Calculated properties

Compound  Space group  Case  Theory  Remark  Result
HfCd  -  (110)-oriented slab, ~9 Å thick ({100} of the parent cubic lattice), outermost Cd replaced by Ga  DFT-PBEsol  -  density of states within about 0.2 eV of the Fermi level 0.880 states/eV per atom
orthorhombic CrGeTe<sub>2</sub>  Pnnm, no. 58  (001) surface, film 8.1 angstroms in thickness  DFT-PBEsol  -  density of states within about 0.2 eV of the Fermi level 0.278 states/eV per atom; spin polarisation near the Fermi level 98.81 %; largest spin moment on one atom 3.660 μB
monoclinic Hf<sub>3</sub>S<sub>2</sub>Se<sub>2</sub>Te<sub>2</sub>  C2/m, no. 12  -  rev-vdW-DF2  doubtful: the average over energy may be far from the value at the Fermi level itself, and can even change the other way  density of states within about 0.2 eV of the Fermi level 0.088 states/eV per atom
rutile-type chromium(IV) oxide  -  (100) surface, film 8.8 angstroms in thickness  DFT (LDA)  -  density of states within about 0.2 eV of the Fermi level 0.377 states/eV per atom; spin polarisation near the Fermi level 99.95 %; largest spin moment on one atom 2.341 μB
Pt2Mo-type VNi<sub>2</sub>  -  -  DFT (LDA)  -  density of states within about 0.2 eV of the Fermi level 0.813 states/eV per atom; mean Fermi velocity 3.672 10⁵ m/s
orthorhombic PtPdCo<sub>2</sub>  Pmmm, no. 47  -  RPBE  -  density of states within about 0.2 eV of the Fermi level 1.185 states/eV per atom; spin polarisation near the Fermi level -70.77 %; largest spin moment on one atom 1.936 μB
orthorhombic Au<sub>2</sub>AgSn  Cmcm, no. 63  (001) surface, film 9.9 angstroms in thickness  r2SCAN+D3(BJ)  doubtful  density of states within about 0.2 eV of the Fermi level 0.321 states/eV per atom
TaSnS4  P2/m  -  r2SCAN+D3(BJ)  -  density of states within about 0.2 eV of the Fermi level 0.409 states/eV per atom
cubic YPb<sub>3</sub>  Pm-3m, no. 221  (111) surface, film 8.5 angstroms in thickness  DFT (LDA)  doubtful  density of states within about 0.2 eV of the Fermi level 0.451 states/eV per atom
cubic Na<sub>2</sub>CdPb  F-43m, no. 216  (110) surface, film 10.6 angstroms in thickness  DFT-r2SCAN  doubtful  density of states within about 0.2 eV of the Fermi level 0.146 states/eV per atom
hexagonal close-packed lutecium  -  -  PBEsol+SOC  -  density of states within about 0.2 eV of the Fermi level 1.647 states/eV per atom; mean Fermi velocity 2.958 10⁵ m/s
ThSb<sub>2</sub> (thorium diantimonide)  -  (100)-oriented slab, with a thickness of about 9 Å  DFT-PBEsol  -  density of states within about 0.2 eV of the Fermi level 0.681 states/eV per atom
orthorhombic AuCuSn<sub>2</sub>  Imm2, no. 44  (010) surface, film 5.2 angstroms in thickness  DFT-PBEsol  -  density of states within about 0.2 eV of the Fermi level 0.627 states/eV per atom
hexagonal LaCu<sub>2</sub>  P6/mmm, no. 191  (11-20) surface, film 4.3 angstroms in thickness  PBE+D4  -  density of states within about 0.2 eV of the Fermi level 1.044 states/eV per atom
Al  Fm-3m  (001) surface, 12.1 Å film  DFT (LDA)  -  density of states within about 0.2 eV of the Fermi level 0.419 states/eV per atom
NiRu  P4/mmm  (110) surface, 5.4 Å film  DFT-PBEsol  doubtful  density of states within about 0.2 eV of the Fermi level 1.611 states/eV per atom
CuO  P42/mmc  (101) surface, 10.1 Å film  revPBE+D3(BJ)  -  density of states within about 0.2 eV of the Fermi level 0.599 states/eV per atom
Pb<sub>3</sub>Sn  -  (0001)-oriented slab, ~11 Å thick, outermost Pb replaced by Ge  DFT-PBEsol  -  density of states within about 0.2 eV of the Fermi level 0.515 states/eV per atom
CaAg  Cmcm  (001) surface, 9.4 Å film  WC  -  density of states within about 0.2 eV of the Fermi level 0.577 states/eV per atom
orthorhombic ordered W<sub>0.75</sub>Mo<sub>0.25</sub>  Cmmm, no. 65  (010) surface, film 4.5 angstroms in thickness  r2SCAN+SOC  -  density of states within about 0.2 eV of the Fermi level 0.863 states/eV per atom
omega-phase titanium  -  (11-20) surface, film 9.0 angstroms in thickness  DFT-PBE  -  density of states within about 0.2 eV of the Fermi level 1.464 states/eV per atom
orthorhombic palladium monogermanide  -  (100) surface, film 11.4 angstroms in thickness  DFT-PBE  -  density of states within about 0.2 eV of the Fermi level 0.392 states/eV per atom
cubic Nb (niobium metal)  Im-3m, no. 229  (111) surface, film 3.8 angstroms in thickness  DFT-r2SCAN  -  density of states within about 0.2 eV of the Fermi level 1.097 states/eV per atom
CoSO  P3m1  -  DFT (LDA)  -  density of states within about 0.2 eV of the Fermi level 0.982 states/eV per atom; mean Fermi velocity 1.938 10⁵ m/s
orthorhombic Ta<sub>2</sub>VC<sub>3</sub>  Immm, no. 71  (001) surface, film 9.3 angstroms in thickness  DFT-PBE  -  density of states within about 0.2 eV of the Fermi level 0.542 states/eV per atom
rocksalt vanadium monocarbide  -  (001) surface, film 4.2 angstroms in thickness  DFT-PBEsol  -  density of states within about 0.2 eV of the Fermi level 0.498 states/eV per atom
tetragonal NaAlGe  P4/nmm, no. 129  -  SCAN  -  density of states within about 0.2 eV of the Fermi level 0.129 states/eV per atom
Sr3Fe2O5  Immm  (010) surface, 7.6 Å film  DFT-PBEsol  -  density of states within about 0.2 eV of the Fermi level 0.441 states/eV per atom; spin polarisation near the Fermi level -99.36 %; largest spin moment on one atom 2.833 μB
tetragonal hafnium(II) hydride  -  (100) surface, film 8.7 angstroms in thickness  DFT-PBEsol  -  density of states within about 0.2 eV of the Fermi level 0.375 states/eV per atom
orthorhombic Ag<sub>3</sub>Sb  Pmmn, no. 59  (100) surface, film 4.8 angstroms in thickness  DFT-PBE  -  density of states within about 0.2 eV of the Fermi level 0.190 states/eV per atom
orthorhombic CuAl<sub>4</sub>  Immm, no. 71  -  DFT-r2SCAN  -  density of states within about 0.2 eV of the Fermi level 0.383 states/eV per atom
L12 AuCu<sub>3</sub>  Pm-3m, no. 221  -  PBE+D3(BJ)  -  density of states within about 0.2 eV of the Fermi level 0.274 states/eV per atom